Compound & Space group & System & observed & Functional & Remark & Result \\
\hline
Ba$_{2}$YInS$_{5}$ & Cmc2$_{1}$, No. 36 & (100) surface plane, outermost layer Ba$_{2}$YInS$_{5}$, subsurface Ba$_{2}$YInS$_{5}$, from the bulk band edges & - & DFT-HSE06 & - & ionization energy 5.6 eV \\
diamond-cubic C & - & Mg$_{i}$ diffusion, doubly positive & - & RPA+ on r2SCAN's orbitals & - & 3D migration barrier 2.14 eV \\
Be$_{2}$Si$_{2}$As$_{3}$P & C2, No. 5 & (11$\bar{1}$) surface plane, outermost layer BeSiAsP, subsurface BeAs, from the bulk band edges & - & DFT-HSE06 & - & electron affinity χ 4.0 eV \\
SrPdWO6 & P312 & (11-20) surface, ending in O over O, from the bulk band edges & - & DFT-HSE06 & - & ionization energy 8.0 eV \\
YMoB$_{4}$ & Pbam, No. 55 & V$_{Y}$ defect & - & r2SCAN with HSE06 band edges & further charges may be stable & triple acceptor level (2−/3−) above E$_{v}$ 0.49 eV; triple acceptor level (2−/3−) below E$_{c}$ 0.03 eV \\
Ag$_{2}$GeTe$_{2}$S & Cmc2$_{1}$, No. 36 & V$_{Te}$ defect, defect formation energy minimized over growth conditions & - & r2SCAN+rVV10 with HSE06 band edges & further charges may be stable & defect formation energy at the valence band maximum (q = 0) 1.02 eV \\
ScInS$_{3}$ & Cmc2$_{1}$, No. 36 & - & - & r2SCAN+rVV10 & - & calculated band gap of the monolayer 2.37 eV; calculated monolayer direct band gap 2.40 eV \\
HfZr$_{2}$N & Cmc2$_{1}$, No. 36 & (010) surface plane, outermost layer Zr, subsurface Hf & - & DFT-r2SCAN & - & γ$_{surf}$ 1.8 J/m^2 \\
(001)-oriented tetragonal Fe2 Ge2 Ho1 surface & I4/mmm & half a plane of Ho termination above Ge & - & DFT-r2SCAN & - & electron work function 3.1 eV \\
HgZn$_{2}$Se$_{3}$ & Cc, No. 9 & La$_{Hg}$ defect, defect formation energy minimized over growth conditions & - & r2SCAN+rVV10 with HSE06 band edges & - & defect formation energy at the valence band maximum (q = +1) 0.91 eV; defect formation energy at the valence band maximum (q = 0) 2.33 eV; defect formation energy at the valence band maximum (q = -1) 4.55 eV \\
Cd$_{0.375}$Zn$_{0.625}$GeP$_{2}$ & I$\bar{4}$2d, No. 122 & disordered solid solution & - & DFT-HSE06 & - & calculated band gap with SOC 1.92 eV; calculated lowest direct bandgap 2.01 eV; calculated E$_{g}$ bowing factor 0.14 eV \\
La$_{3}$TiBi$_{5}$ & P6$_{3}$/mcm, No. 193 & dilute solid solution of silicon & - & r2SCAN+rVV10 & it replaces Bi & enthalpy of dissolution per solute atom at saturation 1.64 eV; relaxation volume ΔV$_{rel}$ -7.8 Å³ per solute atom \\
YSbSe$_{3}$ & P2$_{1}$/m, No. 11 & Sn$_{Sb}$ defect & - & r2SCAN+rVV10 with HSE06 band edges & - & unpaired-spin count for q = +1 0.00; unpaired-spin count for q = 0 1; unpaired-spin count for q = -1 0.00 \\
Ba2TiS4 & Pnma & (010) surface, ending in S over Ba2TiS2 & - & r2SCAN+rVV10 & - & energy of filled surface states above the top of the valence band 0.14 eV; tensile surface stress τ averaged over in-plane directions 0.0 N/m \\
LiRhF$_{6}$ & R$\bar{3}$, No. 148 & (01$\bar{1}$2) surface plane, outermost layer F, subsurface 2 F, from the bulk band edges & - & DFT-r2SCAN & - & ionization energy 8.7 eV \\
C$_{11}$H$_{16}$NO$_{5}$P & P2$_{1}$, No. 4 & (001) surface plane, outermost layer H, subsurface H and 2 C, from the bulk band edges & - & DFT-HSE06 & - & electron affinity χ 1.2 eV \\
beta-SnS & Cmcm & Sn vacancy & - & DFT-HSE06 & By its imaginary polar vibration the perfect crystal would distort at 0 K, and these numbers are for the undistorted form & acceptor level (0/−) above E$_{v}$ 0.00 eV; acceptor level (0/−) below E$_{c}$ 0.57 eV; double acceptor level (−/2−) above E$_{v}$ 0.00 eV; double acceptor level (−/2−) below E$_{c}$ 0.57 eV \\
AgHg$_{2}$InS$_{4}$ & I$\bar{4}$2m, No. 121 & (110) surface plane, outermost layer a half layer of Hg$_{2}$S$_{2}$, subsurface AgInS$_{2}$, from the bulk band edges & - & DFT-HSE06 & - & ionization energy 6.4 eV \\
anhydrite (CaSO$_{4}$) & - & - & formation enthalpy -1434.5 kJ/mol (298 K, anhydrous) & DFT-r2SCAN & - & formation energy per atom -2.4 eV per atom \\
monoclinic ZrO2 & P21/c & Sr on Zr's site next to interstitial F & - & PBE0 & Sr_Zr–F_i(-1) can rearrange into a lower defect; the host may rearrange around Sr_Zr–F_i(-1); Sr_Zr–F_i can rearrange into a lower defect & transition level (−/3−) above E$_{v}$ 2.62 eV \\
Ta$_{3}$Si$_{2}$ & P4/mbm, No. 127 & (100) surface plane, outermost layer a half layer of Ta, subsurface Si & - & DFT-r2SCAN & - & tensile surface stress τ averaged over in-plane directions 2.7 N/m \\
wurtzite AlN & - & (B$_{Al}$–Be$_{Al}$) defect complex & - & DFT-HSE06 & shallow levels aren't counted & q$_{min}$ (most negative stable charge) -1 e \\
AgCuAl$_{2}$O$_{4}$ & P$\bar{6}$m2, No. 187 & (10$\bar{1}$0) surface plane, outermost layer AgO$_{2}$, subsurface 2 Al, from the bulk band edges & - & DFT-r2SCAN & - & electron affinity χ 3.6 eV \\
Ba2CaTe3 & P-3m1 & Eu on Ca's site & - & r2SCAN+rVV10 with HSE06 band edges & - & zero-phonon line (ZPL) for electron capture at q = +1 1.62 eV; E$_{rel}$ (e⁻ capture at q = +1) 0.15 eV; average phonon energy for electron capture in charge state +1 16 meV; Huang–Rhys factor S (lower bound, electron capture, q = +1) 9.0; classical electron capture barrier for charge state +1 3.66 eV; PL peak position for radiative electron capture by the +1 charge state 1.47 eV \\
La$_{3}$IrO$_{7}$ & Cmcm, No. 63 & V$_{La}$[0] defect, 4a position, fractional coordinates 0, 0, 0, lanthanum-rich environment & - & DFT-r2SCAN & Another defect let the crystal relax to a form that is 4 meV per atom lower, so the crystal is unstable at 0 K & formation energy of the unrelaxed defect 13.64 eV \\
monoclinic HfO$_{2}$ & - & (Ca$_{Hf}$–Li$_{i}$) defect complex & - & DFT-HSE06 & the host may rearrange around Ca_Hf–Li_i(+1) & net magnetic moment of the defect with charge +1 0 Bohr magnetons \\
BaCaAg & P2$_{1}$/c, No. 14 & (010) surface plane, outermost layer Ca, subsurface Ba & - & DFT-r2SCAN & - & outward displacement of the outermost Ca atoms relative to the slab centre -0.14 Å \\
beta-La$_{2}$WO$_{6}$ & - & V$_{O}$ defect, Wyckoff position 4a (0.17, 0.3, 0.25) & - & DFT-HSE06 & further charges may be stable & double donor level (2+/+) above E$_{v}$ 3.88 eV; double donor level (2+/+) below E$_{c}$ 0.87 eV; donor level (+/0) above E$_{v}$ 4.13 eV; donor level (+/0) below E$_{c}$ 0.61 eV \\
Ge0.625Pd0.375S & Fm-3m & random alloy & - & r2SCAN+rVV10 & - & formation energy per atom -0.2 eV per atom \\
CdGaAsS & R3m, No. 160 & V$_{S}$ defect, defect formation energy minimized over growth conditions & - & r2SCAN with HSE06 band edges & - & E$_{form}$ (E$_{F}$ at midgap) 1.08 eV \\
Ga$_{3}$O$_{3}$(PO$_{4}$) & R3m, No. 160 & (11$\bar{2}$0) surface plane, outermost layer GaO, subsurface O, from the bulk band edges & - & DFT-HSE06 & - & ionization energy 9.3 eV \\
Sr$_{4}$SbAsO & I4mm, No. 107 & C$_{As}$ defect & - & r2SCAN+rVV10 with HSE06 band edges & - & unpaired-spin count for q = +2 3; unpaired-spin count for q = +1 2; unpaired-spin count for q = 0 1; unpaired-spin count for q = -1 0.00 \\